{"formula": "AlCTi2", "sg": "P6_3/mmc, hexagonal", "case": "Cl bound to the Ti vacancy, Cl next to 3 Ti, one Al atom moved from its own site to a site of Ti, including the vacancy's formation, Cl taken from HCl with release of H2, removed Ti referred to the pure element", "xc": "DFT (r2SCAN)", "remark": "not checked against measurements", "E_sol (no ZPE) [eV]": 2.57, "solution energy E_sol including zero-point energy [eV]": 2.56}
{"formula": "porous organosilicate glass (SiCOH) with two methyl groups to three Si (modelled as Si27C18O45H54)", "case": "reaction Si-O + CH3OH → Si-OCH3 + H-O of one molecule with one Si-O bond, mean over 3 typical bonds", "xc": "r2SCAN on r2SCAN+rVV10 geometries", "remark": "barely checked against measurements; the glass is a bond-switching model; probably about 0.2 eV too low, to judge by coupled cluster on molecules", "energy of the activated complex relative to the free gas and the bare glass [eV]": 1.60, "activation energy relative to the molecule's lowest-energy state next to the bond [eV]": 1.82}
{"formula": "reaction Ru(hfac)2(CO)2* → Ru(hfac)2(CO)* + CO* on Ru(0001) precovered with 5.0 H per nm²", "case": "1.59 nm² cell, hfac: hexafluoroacetylacetonate", "xc": "harmonic transition-state theory on rev-vdW-DF2", "remark": "this method missed its lab check on clean surfaces' barriers; the search may have missed a lower arrangement of the layer; may be too fast, as any rise to the separated fragments isn't counted", "lg(k_fwd/s⁻¹) at 200 °C": 10.6, "lg(k_fwd/s⁻¹) at 300 °C": 11.1, "lg(k_fwd/s⁻¹) at 400 °C": 11.5}
{"formula": "bare MgO(100)", "case": "ligand transfer O* + CH3COCl → O-CO(CH3)* + Cl*, which hands Cl to a top Mg atom (originally bonded to 5 O), 1.41 nm² cell", "xc": "rev-vdW-DF2//r2SCAN+rVV10", "remark": "not checked against measurements", "activation energy from the adsorbed state [eV]": 0.12, "transition-state energy relative to the separated reactants [eV]": -0.29, "reverse barrier [eV]": 0.89, "overall energy barrier (largest energy rise from any state to any later state) [eV]": 0.12}
{"formula": "amorphous HfO2 on amorphous In3GaZn2O8", "case": "Zn atom (bonded to 3 O at 1.82 to 1.93 Å; 3.4 Å from the defect's centre; 1.6 Å into the amorphous In3GaZn2O8 from the interface) at an O vacancy with 2 Al in place of 2 Hf beside it (charge 0; 1.1 Å into the amorphous HfO2 from the interface) in a stack", "xc": "r2SCAN ΔSCF on HSE06 geometries", "remark": "atoms' shifts narrowly missed their lab check; one small model of the interface; includes a wider rearrangement of the stack; atoms move off their sites", "Zn 2p XPS peak shift toward higher binding energy from the average position inside the amorphous In3GaZn2O8 before the defect is introduced [eV]": 0.74}
{"formula": "Pt2Si2Y", "sg": "I4/mmm, tetragonal", "xc": "r2SCAN + spin-orbit coupling", "remark": "not checked against measurements; the lattice has imaginary phonons at 295 K in one or more functionals", "G/A (ballistic) across (001) [×10¹⁵ S/m²]": 0.665, "G/A (ballistic) across (100) [×10¹⁵ S/m²]": 0.567, "G/A (ballistic) across (110) [×10¹⁵ S/m²]": 0.567, "G/A (ballistic) across (101) [×10¹⁵ S/m²]": 0.600, "G/A (ballistic) across (111) [×10¹⁵ S/m²]": 0.585, "orientation-averaged ballistic conductance per unit area [×10¹⁵ S/m²]": 0.617}
{"formula": "H2PO4⁻ attack on a Si(CH3)2(NH2)-NHSiH3 cluster representing SiCN with Si–N bond rupture in aqueous medium", "case": "3 further explicit waters, etchant at 1 mol/L, associative path", "xc": "r2SCAN-D4/SMD//B3LYP-D4", "remark": "this method missed its lab check", "free energy of the product complex with respect to the isolated reactants at 25 °C [kJ/mol]": -22.9}
{"formula": "Ir(cod)Cp adsorbed on Ir(100)", "case": "cod: 1,5-cyclooctadiene", "xc": "rev-vdW-DF2", "shortest C–Ir bond length between adsorbate and surface [Å]": 2.16, "length of the longest Ir-C bond within the adsorbed species [Å]": 2.36, "maximum C–C bond distance in the adsorbate [Å]": 1.54}
{"formula": "rutile GeO2 (P42/mnm) with Mo/(Mo+Ge) = 4.17% (1.5×10²¹ cm⁻³)", "case": "periodic array of neutral dopants, at the undoped r2SCAN lattice, no spin-orbit coupling", "xc": "HSE06 on r2SCAN geometries", "remark": "not checked against measurements", "average energy of the lowest minority-spin Mo d-like level in the conduction band referenced to the VBM [eV]": 4.89, "minimum energy of the lowest spin-minority Mo d level in the CB, measured from the valence band maximum [eV]": 4.77, "maximum energy of the lowest minority-spin Mo d-like conduction-band resonance above E_VBM [eV]": 5.04, "percent occupancy of the lowest minority-spin Mo d resonant level in the conduction band [%]": 0.0, "share on Mo of the lowest minority-spin Mo d level in the conduction band [%]": 77}
{"formula": "a-SiO2 (4.1 OH/nm²)", "case": "reaction O-H* + O-GaCl2* → (O)2GaCl* + HCl (later ligand exchange; following O-H* + GaCl3 → O-GaCl2* + HCl; the grafted Ga is bonded to one O and one OH of the surface), 1.45 nm² cell", "xc": "HSE06-D3(BJ)//r2SCAN+rVV10", "remark": "one patch of a glass that a learned potential made", "calculated energy gap of the unreacted thin slab including surface states [eV]": 6.81, "energy of the slab's highest occupied state with respect to vacuum prior to reaction [eV]": -8.97, "vacuum-aligned lowest empty level of the slab before the surface reaction [eV]": -2.16, "calculated energy gap of the thin slab including surface states at the reaction's saddle point [eV]": 6.95}
{"formula": "amorphous In-Ga-Zn oxide (In:Ga:Zn = 10:1:1)", "case": "In atom (bonded to 5 O; 3.24 Å from the defect) at interstitial H (charge +1; as a hydroxyl; nearest metals In at 2.7 Å, In at 2.7 Å, In at 2.7 Å, In at 3.2 Å and In at 3.2 Å)", "xc": "DFT (r2SCAN)", "remark": "such values missed their lab check, which had only other elements; a learned potential made the glass; the structure isn't a minimum in HSE06", "¹¹⁵In NMR quadrupolar coupling parameter C_Q [MHz]": 251, "quadrupole asymmetry parameter η": 0.77}
{"formula": "solid Ti(C13H21)2H (C13H21 has SMILES Cc1c(C)c(C)[c-](C(C)(C)C)c1C)", "case": "molecular crystal, space group P-1, 4 formula units per primitive cell, an ordered model of a disordered crystal", "xc": "rev-vdW-DF2", "dens. [g/cc]": 1.177}
{"formula": "amorphous indium gallium zinc oxide with an atomic ratio of In:Ga:Zn = 1:2:1", "case": "O atom (of a hydroxyl; neighbours Ga at 1.89 Å (which has 4 O), Ga at 1.99 Å (5 O); H at 0.980 Å; 0.98 Å from the defect) at interstitial H (charge -1; as a hydroxyl; nearest metals Ga at 2.4 Å, Ga at 2.4 Å, In at 2.8 Å, Ga at 2.9 Å and Ga at 3.0 Å)", "xc": "HSE06 ΔSCF on r2SCAN geometries", "remark": "a learned potential made the glass; it may ionize in a larger cell; metals trap two of the electrons, and in HSE06 such forms are almost never as stable as charge +1; includes a lasting rearrangement of the glass; without the cell's charged background, about 0.2 eV higher per unit of positive charge", "oxygen 1s core-level binding energy minus its mean value in the film without defects [eV]": 2.15}
{"formula": "the gas-phase protolysis InCl3 + HN(CH3)2 → In(N(CH3)2)Cl2 + HCl", "xc": "collision-limit rate theory on ωB97M-V//ωB97X-D3(BJ)", "remark": "this method missed its lab check on rates; no saddle was found, and the real rate may be far lower; the pair may be trapped as a complex", "upper limit to log10 of the reaction efficiency k/k_coll at 100 °C (high-pressure limit)": -12.9, "upper limit to log10 of the reaction efficiency k/k_coll at 200 °C (high-pressure limit)": -10.4, "upper limit to log10 of the reaction efficiency k/k_coll at 300 °C (high-pressure limit)": -8.7, "upper limit to log10 of the reaction efficiency k/k_coll at 400 °C (high-pressure limit)": -7.6}
{"formula": "Al7BN8", "sg": "Cm, monoclinic", "case": "W in an interstitial position, an ordered alloy, in the growth that favours it most, with chemical potentials relative to the elements of 0 eV for W", "xc": "r2SCAN with HSE06 band edges", "remark": "a lower state may be missing; not checked against measurements", "ΔEf(q = -4) with the Fermi energy at the VBM [eV]": 25.12, "ΔHf (EF = E_VBM + Eg/2) [eV]": 4.85}
{"formula": "cubic Sc2O3", "sg": "Ia-3", "case": "Mg on Sc's site next to N on O's site, charge 0, C1 symmetry", "xc": "HSE06 at r2SCAN's lattice", "N-O bond distance at the defect site [Å]": 1.530, "average distance between the defect Mg atom and 2 neighboring O atoms [Å]": 2.012}
{"formula": "amorphous phase of La2Si2O7", "case": "one H2 molecule, at one cell's lowest site, centred 2.7 Å from the nearest atom of the undisturbed glass, closest contact H to O 2.48 Å, at rest", "xc": "r2SCAN+rVV10", "remark": "a learned potential made the glass", "total Bader charge of the molecule [e]": -0.01, "guest molecule bond length [Å]": 0.749, "largest shift in position of a host atom [Å]": 0.09, "strain energy of the glass network [eV]": 0.01}
{"formula": "AlHCl* dissociating to AlH* + Cl* on Al/Cu-terminated θ-CuAl2(101)", "xc": "r2SCAN+rVV10//rev-vdW-DF2", "remark": "the same calculation in rev-vdW-DF2 missed its lab check", "forward activation barrier from the adsorbed reactant [eV]": 0.32}
{"formula": "the reaction H2O* → OH* + H* on Mo(110) precovered with 5.3 Cl per nm²", "case": "1.12 nm² cell", "xc": "harmonic transition-state theory on optB88-vdW//rev-vdW-DF2", "remark": "the same calculation in rev-vdW-DF2 missed its lab check on clean surfaces' barriers", "lg(k_fwd/s⁻¹) at 200 °C": 6.0, "lg(k_fwd/s⁻¹) at 300 °C": 7.2, "lg(k_fwd/s⁻¹) at 400 °C": 8.1, "log10 kb (s⁻¹ per site, unit coverages) at 300 °C": -2.4}
{"formula": "amorphous In-Ga-Zn oxide (In:Ga:Zn = 4:1:1)", "case": "In atom (bonded to 4 O and 1 H; to 5 O without the defect; 2.12 Å from the defect) at an O vacancy holding one H (charge +1; as H on metal; the missing O was bonded to 3 In; nearest metals In at 2.1 Å, In at 2.2 Å, In at 2.2 Å, In at 3.0 Å and In at 3.5 Å)", "xc": "LAK on r2SCAN geometries", "remark": "such values missed their lab check, which had only other elements; a learned potential made the glass", "¹¹⁵In NMR quadrupolar coupling parameter C_Q [MHz]": 390}
{"formula": "amorphous In-Ga-Zn oxide (In:Ga:Zn = 2:1:2)", "case": "In atom (bonded to 6 O; to 5 O without the defect; 2.67 Å from the defect) at interstitial H (charge +1; as a hydroxyl; nearest metals Zn at 2.4 Å, In at 2.7 Å, In at 2.7 Å, In at 2.8 Å and Zn at 2.9 Å)", "xc": "LAK on r2SCAN geometries", "remark": "such values missed their lab check, which had only other elements; a learned potential made the glass", "¹¹⁵In NMR quadrupolar coupling parameter C_Q [MHz]": 195}
{"formula": "amorphous In-Zn oxide (In:Zn = 2:1)", "case": "O atom (neighbours Zn at 1.91 Å (which has 4 O), Zn at 1.92 Å (4 O), In at 2.09 Å (5 O), Zn at 2.11 Å (5 O); 3.36 Å from the defect) at an O vacancy holding one H (charge -1; as H on metal; the missing O was bonded to 3 In; nearest metals In at 1.9 Å, In at 2.0 Å, In at 2.7 Å, Zn at 3.0 Å and Zn at 3.1 Å)", "xc": "HSE06 ΔSCF on r2SCAN geometries", "remark": "not checked against measurements; a learned potential made the glass; it may ionize in a larger cell; metals trap two of the electrons, and in HSE06 such forms are almost never as stable as charge +1; without the cell's charged background, about 0.2 eV higher per unit of positive charge", "oxygen 1s core-level binding energy minus its mean value in the film without defects [eV]": -0.10}
{"formula": "clean Pt(111)", "case": "surface Pt atom (bonded to 9 Pt, and to Cl of the adsorbate; level with the adsorbate-free surface's top heavy atom; one of 3 alike) beside reacted Si2Cl6 (split into Cl3Si (on Pt), Cl2Si (on Pt) and Cl (on Pt)), coverage 0.94 per nm²", "xc": "RPBE ΔSCF on r2SCAN+rVV10 geometries", "remark": "its lab check passed, but had no case like this; other products may be lower", "Pt 4f7/2 binding energy (referenced to the Fermi level, calibrated to one measured line) [eV]": 70.96, "Pt 4f7/2 CLS relative to the substrate component [eV]": -0.11}
{"formula": "beta-Si3N4 (0001) (clean surface)", "case": "surface N atom (bonded to 2 Si, and to C of the adsorbate; 0.3 Å below the adsorbate-free surface's top heavy atom; one of 2 alike) beside intact adsorbed Mo(CO)6, coverage 0.67 per nm²", "xc": "r2SCAN+rVV10", "remark": "the surface is metastable, as it has a lower form; at best metastable, as a reacted form is lower", "min. N-Si bond distance [Å]": 1.75, "length of the longest nitrogen–silicon bond [Å]": 1.78, "surface–adsorbate N–C bond length [Å]": 1.35}
{"formula": "wurtzite AlN", "sg": "P63mc", "case": "Ca on Al's site next to interstitial H, in its lowest form at each charge", "xc": "hybrid DFT (HSE06)", "remark": "not checked against measurements", "lowest principal value of the force dipole tensor at defect charge q = +1, Fermi level at the top of the valence band (positive when it dilates the crystal) [eV]": 16.2, "intermediate principal value of the force dipole tensor (elastic dipole, positive for dilation of the crystal) in the +1 charge state, EF at the valence band top [eV]": 16.4, "maximum eigenvalue of the elastic dipole tensor Pij for q = +1 and EF = E_VBM (positive = expansive) [eV]": 21.9}
{"formula": "NH2/OH/NH-terminated a-Si2N2O (1.7, 3.4 and 3.4 groups/nm², respectively)", "case": "etch step (*O)Si(OH)3 + H2O(g) → *OH + Si(OH)4(g) (H2O breaking the last Si-O back bond; once the site has reacted with 2 H2O), at the Si that starts bonded to O at 1.62, O at 1.62, O at 1.63 and O at 1.63 Å, whose 1.62 Å bond breaks, 1.18 nm² cell", "xc": "rev-vdW-DF2//r2SCAN+rVV10", "remark": "not checked against measurements; its edge-sharing tetrahedra may be unusually reactive; one patch of a glass that a learned potential made; one site of one small amorphous model; the surface is metastable, as it has a lower form", "ΔE (separated reactants → separated products) [eV]": 0.84, "reaction energy from separated reactants to adsorbed products [eV]": -0.16, "desorption energy of the gas-phase product [eV]": 1.00}
{"formula": "PdSi", "sg": "Pnma", "case": "MnP-type structure, axes b < a < c, in shear on (001) along [010], other stresses relaxed", "xc": "DFT (r2SCAN)", "E_strain at shear strain γ = 1.4% [meV per atom]": 0.8, "E_strain at shear strain γ = 3.5% [meV per atom]": 4.8, "E_strain at shear strain γ = 7% [meV per atom]": 18.9, "E_strain at shear strain γ = 10.5% [meV per atom]": 40.2}
{"formula": "α-MoO3", "sg": "Pnma", "case": "B on Mo's site, in the growth that favours it most, with chemical potentials relative to the elements of -4.79 eV for B and -4.98 eV for Mo", "xc": "r2SCAN+rVV10 with HSE06 band edges", "remark": "not checked against measurements", "ΔHf (EF = E_VBM + Eg/2) [eV]": 3.72}
{"formula": "transition state of the gas-phase ligand exchange Mo(CH2CHCH2)Cp(CO)2 + AlH(CH3)2 → MoHCp(CO)2 + Al(CH2CHCH2)(CH3)2", "case": "singlet path, step 1 of 2", "xc": "ωB97X-D3(BJ)", "magnitude of ν_imag [cm-1]": 346, "Mo–Al distance for the extra bond between the two reactants [Å]": 3.14, "Mayer bond order of the additional Mo–Al bond between the two reactants": 0.17, "net charge of the first reactant fragment from Hirshfeld population analysis [e]": 0.29}
{"formula": "the reaction IrF* → Ir* + F* on Si-terminated IrSi(011) (axes b < a < c) precovered with 5.1 F per nm²", "case": "1.57 nm² cell", "xc": "harmonic transition-state theory on RPBE//rev-vdW-DF2", "remark": "the surface itself rearranges; the layer rearranges into a higher form than its reference, and a lower one may exist; an adsorbed state may be short-lived", "log10 kb (s⁻¹ per site, unit coverages) at 300 °C": 9.5}
{"formula": "clean GaAs(110)", "case": "band of the symmetric N-C stretch of CH3 bonded to N (one mode per cell) at the reacting site after the step SiMe3(NMe2) → SiMe3* + NMe2*, 1.4 nm² cell", "xc": "DFT (PBEsol)", "remark": "the product may have lower forms", "harmonic normal-mode frequency [cm-1]": 970}
{"formula": "4H-carborundum", "sg": "P6_3mc, hexagonal", "case": "pair made of a vacancy on the C sublattice and a Sc atom occupying a Si lattice site, 4H polytype, charge -2, spin 1/2, on the hexagonal site of C and the quasi-cubic site of Si, about Cs symmetry, nucleus: Sc with 4 C at 2.18 to 2.95 Å, part of the defect and with the most spin", "xc": "PBEsol on HSE06 geometries", "remark": "transition-metal guests' couplings missed their lab check", "⁴⁵Sc isotropic hfc constant [MHz]": 9.18, "axial ⁴⁵Sc HFC parameter b (A∥ = A_iso + 2b) [MHz]": 28.4}